According to r2SCAN-D4//PBE0-D3(BJ), the gas-phase reaction Ti(NMe2)3(NEt2) → TiH(NMe2)3 + EtN=CHMe (remark: not checked against measurements) has a molar enthalpy of reaction, Δ_rH_m, at 298 K of 171.2 kJ/mol. At the DFT (PBEsol) level, a 2-atom Ru nucleus on low-cristobalite SiO2(101) covered with 4.9 Si-CH3 moieties per nm² (best structure from the search, no reaction with the substrate) (remark: the same calculation in r2SCAN+rVV10 missed its lab check; rests on an intact structure that is metastable against reacting with the surface; its magnetic state differs between methods; the flat form isn't level) shows a per-atom dissociation energy of the supported cluster into isolated adatoms of 0.93 eV, a detachment energy of one atom to an isolated adatom of 1.85 eV, an excess energy per atom relative to the bulk metal of 5.26 eV and a per-atom atomisation energy of the adsorbed cluster into gas-phase atoms, leaving the clean slab of 2.51 eV. At the DFT (r2SCAN) level, copper impurity at the Σ5 (210)[001] symmetric tilt boundary in fcc iridium (substituted for Ir, areal solute concentration 6.05 atoms/nm²) shows a nearest-neighbor Cu-Ir distance (shortest) of 2.57 angstrom, a q_Bader(Cu solute) of 0.37 e and an additional expansion perpendicular to the boundary plane vs. the clean boundary of -0.13 angstrom. At the DFT (r2SCAN) level, the (30-34)[1-210] symmetric tilt grain boundary in hcp Zr (remark: r2SCAN puts another bulk phase lower; may depend on the cell's size) shows a distance from the center of the largest interstitial hole to the nearest nucleus of 2.29 angstrom. According to ωB97X-D3(BJ), gaseous GaFCl (name: chlorofluorogallium) has a vibrational wavenumber in the harmonic approximation (mode 1 out of 3, lowest first) of 153 cm^-1, a vibrational wavenumber in the harmonic approximation (mode 2 out of 3, lowest first) of 408 cm^-1 and a vibrational wavenumber in the harmonic approximation (mode 3 out of 3, lowest first) of 664 cm^-1. At the DFT (r2SCAN) level, the 11 non-hydroxyl O atoms (those within 4 Å of the defect) at interstitial H (charge -1; as a hydroxyl; nearest metals Zn at 2.6 Å, Zn at 2.7 Å, In at 2.7 Å, In at 2.9 Å and Zn at 3.4 Å) in InGaZnO4 in the amorphous state (remark: not checked against measurements; a learned potential made the glass; it may ionize in a larger cell; metals trap two of the electrons, and in HSE06 such forms are almost never as stable as charge +1; without the cell's charged background, about 0.2 eV higher per unit of positive charge) shows a mean O 1s ΔBE (initial state, same atoms, defective minus defect-free) of -0.04 eV. According to ωB97M-V without VV10//ωB97X-D3(BJ), gaseous GeMe2 (name: dimethylgermanium) (remark: not checked against measurements; a structure keeps a stray imaginary mode) has a static isotropic electronic polarizability α_iso of 9.48 Å³. According to r2SCAN+rVV10, the reaction Ru(tmm)(CO)3 → C7H5O3Ru* + H* (by C-H scission; Ru(tmm)(CO)3 = tricarbonyl(trimethylenemethane)ruthenium) at a full inhibitor layer of HCOOH (bound by HCOOH → CHO2* + ½ H2; 7.6 per nm²), less one molecule per cell, on bare Ru(0001) (1.57 nm² cell) (remark: not checked against measurements; the inhibitors move aside, over an unknown barrier) has a reaction energy to the adsorbed products, relative to the separated reactants of 0.75 eV. According to LAK ΔSCF on r2SCAN geometries, a Zn atom (neighbours O at 1.91, 1.94 and 2.18 Å; H at 1.61 Å; nearest metal Ga at 3.14 Å; 1.61 Å from the defect) at interstitial H (charge -1; as H on metal; nearest metals Zn at 1.6 Å, In at 1.9 Å, Ga at 2.8 Å, In at 2.9 Å and In at 2.9 Å) in amorphous mixed oxide of indium, gallium and zinc in the atomic proportions 1:2:1 (remark: not checked against measurements; a learned potential made the glass; usually not the lowest form at this charge; without the cell's charged background, about 0.2 eV higher per unit of positive charge) has a Zn 2p core-level shift (CLS) from the mean Zn binding energy in the pristine film of -0.10 eV. At the PBE0-D3(BJ) level, gaseous Ta(NEt)(OiPr)3 shows a Ta-N bond length (central atom to ligand) of 1.770 angstrom, a Ta-O bond length (central atom to ligand) of 1.896 angstrom, a q_IAO of the central Ta of 1.60 e and a Bader charge of the central Ta atom of 2.75 e. According to optB88-vdW//rev-vdW-DF2, the step SiCl(ad) + H(ad) → HCl(ad) + Si(ad) on the Si termination of PtSi(011) in the b < a < c cell setting (remark: not checked against measurements) has a ΔE_rxn (species adsorbed separately) of 1.71 eV. According to LAK on r2SCAN geometries, an H atom (neighbours Ga at 1.72 Å (which has 4 O), Ga at 1.82 Å (4 O); nearest O at 2.31 and 2.41 Å) at an O vacancy holding one H (charge +1; as H on metal; the missing O was bonded to 4 Ga; nearest metals Ga at 1.8 Å, Ga at 2.0 Å, Ga at 2.2 Å, Ga at 2.2 Å and Ga at 3.3 Å) in amorphous ternary oxide containing indium and gallium in a mole ratio of 1 to 2 (remark: such values missed their lab check, which had only other elements; a learned potential made the glass) has a ²H NMR quadrupolar coupling parameter C_Q of -0.041 MHz and an asymmetry parameter η of the electric field gradient tensor of 0.61. According to r2SCAN+rVV10, a stack of two identically oriented WSe2 monolayers with an interlayer registry halfway between AbA BcB and AbA CaC (with +2% biaxial strain applied, stacking notation starts at the bottom, capitals mark anions) (remark: not checked against measurements) has a stacking energy relative to AbA BcB of 15.73 meV per unit cell and a van der Waals gap (distance between facing atomic planes) of 3.360 angstrom. At the DD-PBE0 on HSE06 geometries level, a vacancy–indium defect pair (V_{Zn}–In_{Zn}) in wurtzite ZnO (charge +1, spin 1, about Cs symmetry, nucleus: O with 3 Zn at 2.00 to 2.02 Å, with the most spin, mean of 2 alike) shows a ¹⁷O hyperfine coupling (A_xx + A_yy + A_zz)/3 of -26.0 MHz, an anisotropic ¹⁷O hyperfine coupling constant b (A∥ = a + 2b) of -62.6 MHz, an oxygen-17 quadrupole coupling constant (QCC) of -13.2 MHz and an atomic spin population (Voronoi partitioning) of 0.855 electrons. At the DFT (r2SCAN) level, an O atom (bonded to 1 Ga and 3 Zn; 3.02 Å from the defect) at an O vacancy (charge +2; the missing O was bonded to 2 Ga and 2 Zn; nearest metals Zn at 2.4 Å, Ga at 2.4 Å, Zn at 2.5 Å, Ga at 3.0 Å and Zn at 3.1 Å) in amorphous mixed oxide of indium, gallium and zinc in the atomic proportions 1:3:6 (remark: such values missed their lab check; a learned potential made the glass) shows a nuclear quadrupole coupling constant C_Q of ¹⁷O of -3.00 MHz and an asymmetry parameter η of the electric field gradient tensor of 0.86. According to ωB97M-V without VV10//ωB97X-D3(BJ), gaseous MoOCl2 (name: dichlorooxomolybdenum) has an electric dipole moment of 0.22 D. At the PBE0-D3(BJ) level, gaseous SeMe(SiH3) shows an electric dipole moment of 1.30 D, an E_HOMO of -6.60 eV, a theoretical ΔE_HOMO-LUMO of 6.18 eV, a ZPE of 164.4 kJ/mol, a standard molar entropy at 298 K of 326 J/(mol K) and a harmonic IR peak position of the most intense band of 895 cm^-1. According to r2SCAN-D4/SMD//B3LYP-D4, the aqueous cleavage of the Si-O bond of Si(CH3)2(OH)-OSi(OH)3 (a cluster model of a low-k organosilicate) by OH⁻ (3 further explicit waters, etchant at 1 mol/L, associative path) (remark: this method missed its lab check) has a Gibbs free energy of the reactant complex relative to the separated reactants at 25 °C of -30.7 kJ/mol, a ΔG‡(TS1) vs. separated reactants (Si–O formation, 25 °C) of 41.4 kJ/mol, a G_rel of the intermediate (adduct, 25 °C, separated reactants as reference) of 35.9 kJ/mol, a free energy of the second transition state (Si–O bond breaking) relative to the isolated reactants at 25 °C of 52.8 kJ/mol and a ΔG(separated reactants → product complex) at 25 °C of -13.2 kJ/mol. At the PBE0-D3(BJ)//ωB97X-D3(BJ) level, the gas-phase dissociative electron attachment e⁻ + MoCl5(SMe2) → MoCl4(SMe2) + Cl⁻ (remark: not checked against measurements) shows a thermochemical threshold E_th(0 K) of -1.77 eV. At the r2SCAN+rVV10//rev-vdW-DF2 level, bond cleavage in MoO(NH)(OH)Cl2* yielding MoO(NH)(OH)Cl* and Cl* on the Mo/N-terminated (001) facet of β-phase Mo2N (remark: the same calculation in rev-vdW-DF2 missed its lab check) shows an E_TS − E_IS, with the adsorbed reactant as initial state of 0.05 eV. At the r2SCAN+rVV10 level, the ligand transfer F* + SiHCl(CH3)2 → Cl* + SiHF(CH3)2, which hands Cl to a top Mg atom (originally bonded to 5 F) on MgF2(110) (1.58 nm² cell) (remark: this method missed its lab check on barriers; the ligand ends on another atom) shows a maximum energy climb along the path through desorption, from any state to a later one of 0.96 eV. At the PBE0-D3(BJ)//ωB97X-D3(BJ) level, the gas-phase reaction SiCl4 + CH3OH → SiCl3OCH3 + HCl (remark: the same calculation in ωB97M-V missed its lab check on activation energies) shows an activation enthalpy at 298 K relative to the separated reactants on the singlet surface of 62.1 kJ/mol. At the ωB97M-V//r2SCAN+rVV10 level, the reaction Sc* + F* + C2H6(g) → Sc(C2H5)* + HF(g) at a top Sc atom (originally bonded to 5 F) on fivefold-coordinated site on ScF3(100) (1.62 nm² supercell) (remark: not checked against measurements) shows a reaction energy of ligand uptake of 2.91 eV. At the scalar-relativistic PBE0 level, an isolated Br⁰–Cs⁰ atom pair (for the lowest-energy unrestricted determinant found) (remark: unlike r2SCAN's) shows a N_α − N_β at R = 1.4 Å of 0.00. At the hybrid DFT (HSE06) level, an O vacancy with added N near the interface of amorphous HfO2 on amorphous In3GaZn2O8 (2.9 Å into the amorphous In3GaZn2O8 from interface 1) (remark: one site in one model; a metastable level; this method missed its lab check) shows a (0/-1) charge transition level above the VBM of amorphous In3GaZn2O8 of 1.22 eV. At the DFT (r2SCAN) level, cleavage along the (0001) plane of Ni2Al3 [P-3m1, #164] (D513 structure, cut between atomic planes 1.44 Å apart, with Al outermost on both sides) (remark: not checked against measurements) shows a relaxed cleavage energy (sum over both faces, 1×1 cell) of 3.71 J m⁻², a sum of the unrelaxed surface energies of the two cleavage faces (γ_1 + γ_2) of 3.81 J m⁻², a peak tensile stress in unrelaxed cleavage of 24.9 GPa, an opening displacement at peak traction of 0.6 angstrom and an ideal work of separation per severed bond (no relaxation) of 0.66 eV. At the B2GP-PLYP-D3(BJ)//ωB97X-D3(BJ) level, the gas-phase dissociative electron attachment e⁻ + SbI2 → SbI⁻ + I (remark: not checked against measurements) shows a thermochemical threshold E_th(0 K) of 0.46 eV. According to transition-state theory on r2SCAN+rVV10, the reaction [C2H5O]* + HfCl4 → Cl* + [C2H5O]HfCl3 at a full inhibitor layer of ethanol (bound by EtOH + OH* → C2H5O* + H2O; 5.9 per nm²), less one molecule per cell, on amorphous HfO2 with 6.7 OH per nm² (1.19 nm² cell, gas at 10 Pa) (remark: not checked against measurements; from a constrained structure, not a true saddle; in the adsorbed product the ligand only bridges to the surface; one patch of a glass that a learned potential made; the separated products may be too high; the top may be a constrained point on the way into the layer; with estimated vibrations) has a common logarithm of the net per-site reaction rate in s⁻¹ at 150 °C, competition from other reactions ignored of 3.5, a common logarithm of the net per-site reaction rate in s⁻¹ at 250 °C, competition from other reactions ignored of 2.8 and a common logarithm of the net per-site reaction rate in s⁻¹ at 350 °C, competition from other reactions ignored of 2.3. At the rev-vdW-DF2 level, dissociation of adsorbed HN(CH3)2 into adsorbed N(CH3)2 and an adsorbed H atom on Si-terminated MnP-type RhSi(011) (axes b < a < c) (remark: this method missed its lab check) shows an E_TS − E_IS, with the adsorbed reactant as initial state of 0.84 eV and a transition-state energy referenced to the vapor-phase reactant of -0.76 eV. According to r2SCAN-D4/SMD//B3LYP-D4, the aqueous cleavage of the Ti-N bond of Ti(NH2)3-NHTi(NH2)3 (a cluster model of a nitrogen-rich nitride of Ti) by H3PO4 (3 additional explicit water molecules, 1 M etchant, pathway in which the metal first binds the incoming group) (remark: this method missed its lab check; in ωB97M-V/SMD it lies below a neighboring minimum, so is no barrier from that side; includes the metal's uptake of water; the metal may hold too few waters; forms with a further bridge, which can be much lower, were left out) has a ΔG‡(TS1) vs. separated reactants (Ti–O formation, 25 °C) of -377.8 kJ/mol. At the CCSD(T)//PBE0-D3(BJ) level, the gas-phase reaction TiCl3(O2CH) → TiHCl3 + CO2 (remark: not checked against measurements) shows a ΔH‡_298K for a single step of 156.8 kJ/mol. According to r2SCAN + harmonic transition-state theory, phosphorus hopping between interstitial positions in Cu [Fm-3m, #225] (remark: not checked against measurements; most of the impurity would be trapped at vacancies, so a measured diffusivity would be lower) has a log10 diffusivity (m²/s, T = 100 °C) of -15.3, a log10 diffusivity (m²/s, T = 400 °C) of -11.6, a log10 diffusivity (m²/s, T = 800 °C) of -9.9, an Arrhenius activation energy E_a of diffusion at 400 °C of 0.61 eV and a common logarithm of the diffusion frequency factor D₀ in m²/s at 400 °C of -7.0.